Computed values

| compound | case | method | remark | log10 θeq of the intact molecule at 250 °C, neglecting reactions |
|---|---|---|---|---|
| a-SiO2 with an OH site density of 4.1 sites/nm² | Ge2H6 adsorbed, surface cell area 1.45 nm², p = 10 Pa | transition-state theory on optB88-vdW//r2SCAN+rVV10 | not checked against measurements; one patch of a glass that a learned potential made; the slab has a lower form | -5.5 |
| β-Si3N4(0001) with 6.0 OH and 6.0 NH per nm², carrying the product of O-H* + MoF6 → O-MoF5* + HF | H2 adsorbed, 1.50 nm² cell, gas at 10 Pa | transition-state theory on HSE06-D3(BJ)//r2SCAN+rVV10 | not checked against measurements; the slab has a lower form | -7.7 |
| (0001)-oriented 4H-SiC whose topmost Si atoms each carry one chemisorbed H | tetrakis(dimethylamido)hafnium adsorbed, surface cell area 0.98 nm², p = 10 Pa | transition-state theory on r2SCAN+rVV10 | not checked against measurements; on the hexagonally stacked one of this polytype's two terraces | -10.4 |
| bare W(110) | (diisopropylamino)silane adsorbed on a full inhibitor layer of butanethiol (bound by BuSH → C4H9* + S* + ½ H2; 2.7 per nm²), less one molecule per cell,, 1.48 nm² cell, gas at 10 Pa | transition-state theory on rev-vdW-DF2//r2SCAN+rVV10 | not checked against measurements; with estimated vibrations | 0.0 |
| clean (0001) facet of Ru | bis(acetylacetonato)dicarbonylruthenium adsorbed on a full inhibitor layer of (dimethylamino)trimethylsilane (bound by SiMe3(NMe2) → SiC5H14N* + ½ H2; 1.9 per nm²), less one molecule per cell,, surface cell area 1.57 nm², p = 10 Pa | transition-state theory on r2SCAN+rVV10 | not checked against measurements; with estimated vibrations | 0.0 |
| hydroxylated m-ZrO2(-111) with 4.5 × 10¹⁴ bridging OH/cm² | Hf(NO3)4 adsorbed, surface cell area 1.33 nm², p = 10 Pa | transition-state theory on optB88-vdW//r2SCAN+rVV10 | not checked against measurements; includes a rearrangement of the surface; the adsorbed molecule has a nearly broken bond | 0.0 |
| bare TiN(100) surface | bis(ethylcyclopentadienyl)ruthenium adsorbed on a full inhibitor layer of trimethoxy(propyl)silane (bound by Si(nPr)(OMe)3 → SiC5H13O2* + CH3O*; 1.7 per nm²), surface cell area 1.78 nm², p = 10 Pa | transition-state theory on optB88-vdW//r2SCAN+rVV10 | not checked against measurements; its electronic state is in doubt; with estimated vibrations | -7.0 |
| clean (0001) facet of Co | MoO2Cl2 adsorbed, surface cell area 0.84 nm², p = 10 Pa | transition-state theory on optB88-vdW//r2SCAN+rVV10 | not checked against measurements | 0.0 |